Crystal	Symmetry	Case	Functional	Remark	Result
ordered Si<sub>0.5</sub>Sn<sub>0.5</sub>	Iba2, no. 45	-	r2SCAN	doubtful: two programs disagree under PBEsol; metallic, and in good metals electrons carry most of the heat; the lattice part leaves out scattering by electrons, so may be too high	mean lattice thermal conductivity at 300 K 8.823 W/(m K)
Nb5Ga	P2/m	-	optPBE-vdW	-	volume 17.7 Å³ per atom
Al<sub>2</sub>NbRu<sub>3</sub>	Cmmm, no. 65	-	PET-OMat-S (machine-learned potential)	without LO-TO splitting	top optical phonon 329 cm⁻¹
SnMoS3Te	P3m1	-	rVV10	-	energy of formation -0.35 eV per atom
AlHf<sub>2</sub>Rh<sub>6</sub>Sc<sub>3</sub>	Immm, no. 71	under biaxial strain of -2.4% in the (010) plane	MACE-MPA-0 (machine-learned potential)	-	lowest optical phonon at the zone centre (negative if imaginary) 76.27 cm⁻¹
AlIrMnTa	F-43m, no. 216	-	PBEsol+DMFT	-	largest lasting moment of a d shell in the paramagnet 0.068 μB; largest instantaneous moment of a d shell 1.702 μB
AlB2N3	P-4m2	at 4.5 GPa	r2SCAN	-	calculated band gap 2.85 eV
Ag<sub>2</sub>As<sub>2</sub>LaSr	P-3m1, no. 164	-	PET-MAD-S 1.6 (machine-learned potential)	-	lowest optical phonon at the zone centre (negative if imaginary) 67.25 cm⁻¹